Compound	Symmetry	System	Functional	Remark	Result
Sr₃Ga₄	Immm	-	r2SCAN+SOC	-	E_f -0.53 eV per atom
ScInAuAl	Pmmm	lattice parameters set to ScInGaAl values	PET-MAD-S 1.6 (machine-learned potential)	without LO-TO splitting	maximum zone-center phonon frequency (no LO-TO splitting) 285 cm⁻¹
ordered SnS₁.₇₅Te₀.₂₅	R3m	-	HSE06 hybrid DFT	-	θ_D from the mean sound velocity 272.2 K
ordered Cd₀.₂₅Hg₀.₃₇₅Zn₀.₃₇₅Se	P3m1	-	DFT (PBEsol)	-	arithmetic mean of the Voigt and Reuss shear moduli 17.32 GPa; Young's modulus (Voigt–Reuss–Hill average) 46.97 GPa; stiffness matrix element C11 74.74 GPa; stiffness matrix element C12 43.41 GPa; stiffness matrix element C13 38.96 GPa; stiffness matrix element C33 100.1 GPa
Ru2GaGe	Fm-3m	-	PBEsol+SOC	-	density of states within about 0.2 eV of the Fermi energy 0.575 states/eV per atom
ordered Sc₀.₂₅In₀.₅Al₀.₂₅N	Amm2	external pressure of 12 GPa	DFT (PBEsol)	-	min. optical phonon freq. at Γ (imag. as negative) 71.26 cm⁻¹; lattice thermal conductivity at 300 K, averaged over x, y and z 45.95 W/m·K; average lattice thermal conductivity of the isotopically pure crystal at 300 K 46.20 W/m·K
half-Heusler ZrRuTe	-	uniaxial strain ∥ [111]: +2.4%, transverse dimensions constant	r2SCAN meta-GGA	-	E_strain 8.097 meV/atom; longitudinal stress in uniaxial tension (+) or compression (−) 5.204 GPa
CoPO4	C2/m	-	HSE06+D3(BJ)	-	calculated E_gap 4.38 eV